Computed values

formula & symmetry & theory & remark & formation energy from the elements [eV/atom] \\
\hline
trigonal Mn$_2$Ga$_2$S$_5$ & P-3m1 & LDA & not the ground state; doubtful: it includes the strain energy of another functional's geometry & -0.53 \\
hexagonal CuYIn & P6$_3$/mmc & HSE06 & - & -0.46 \\
tetragonal Ti$_2$AlSi & P4/mmm & MACE-MPA-0 (machine-learned potential) & - & -0.51 \\
hexagonal TaNi$_6$Zn & P-6m2 & PET-OMat-S (machine-learned potential) & - & -0.23 \\
Hg2ZnSeTe2 & I-4m2 & PBEsol+D3 & - & -0.20 \\
CdSnS2 & P4/mmm & PET-OMat-S (machine-learned potential) & doubtful: it includes the strain energy of another functional's geometry & -0.44 \\
monoclinic Mg$_2$CdZnO$_4$ & Cm & r²SCAN & - & -2.11 \\
orthorhombic CdMg$_4$S$_2$Se$_3$ & Imm2 & HSE06 & - & -1.34 \\
cubic ScSe & F-43m & vdW-DF-cx & - & -1.26 \\
BaHfS3 & R-3c & PBEsol & - & -1.91 \\
trigonal InGa$_3$PSb$_3$ & P3m1 & HSE06 & - & -0.19 \\
hexagonal Hf$_4$InGeN$_2$ & P-6m2 & PET-OMat-S (machine-learned potential) & - & -1.10 \\
rhombohedral Ra$_2$LaSbO$_6$ & R-3 & optB88-vdW & - & -2.88 \\
trigonal ZrPtSe$_3$Te & P3m1 & rVV10 & - & -0.81 \\
orthorhombic V$_4$WRu & Cmmm & HSE06 & - & -0.31 \\
Pt2IrCu3 & P4/mmm & PBEsol & - & 0.03 \\
tetragonal Ba$_2$Sr$_2$In$_3$GaAl$_4$ & I4mm & PBEsol & - & -0.36 \\
cubic Mg$_4$Au$_4$AlGa$_3$ & P-43m & SCAN & doubtful: it includes the strain energy of another functional's geometry & -0.61 \\
orthorhombic WMoRuPt & Pmmm & HSE06 & doubtful: it includes the strain energy of another functional's geometry & -0.21 \\
orthorhombic BaSe$_3$ & Cmcm & rev-vdW-DF2 & - & -1.01 \\
tetragonal BaZn$_2$SiSn & I4mm & r²SCAN & - & -0.37 \\
tetragonal Zr$_2$Bi & I4/mmm & r²SCAN & - & -0.42 \\
rhombohedral In$_3$Al$_2$NSb$_4$ & R3m & HSE06 & - & -0.05 \\
tetragonal K$_5$AuI$_4$ & I4/mmm & PBEsol & - & -1.30 \\
orthorhombic LiMgTlO$_3$ & Imm2 & PBEsol & - & -1.69 \\
cubic Hf$_4$C & Pm-3m & MACE-MPA-0 (machine-learned potential) & - & -0.30 \\
orthorhombic AgHg$_2$BS$_4$ & Pmn2$_1$ & r²SCAN & - & -0.30 \\
tetragonal CsAgC$_2$ & P4$_2$/mmc & AM05 & - & 0.40 \\
CeAgGe & P63mc & r²SCAN & - & -0.65 \\
cubic ScAgIn$_2$ & Fm-3m & LDA & - & -0.27 \\
monoclinic SnGeS$_2$ & Pm & rev-vdW-DF2 & - & -0.45 \\
MoW3N4 & Amm2 & PET-OMAD-S (machine-learned potential) & - & -0.36 \\